Task: estimate the PBEsol result for the (100) surface of matlockite-type BaFI (space group P4/nmm) (9.2 Å film).
Answer: ⟨d_NN⟩ 2.878 Å, film thickness (nucleus to nucleus) 7.312 Å and minimum interatomic distance 2.545 Å

Task: estimate the rVV10 result for an atomically thin sheet of VZr3S8 (space group R-3m) (2 layers thick).
Answer: E_vac − E_F 6.08 eV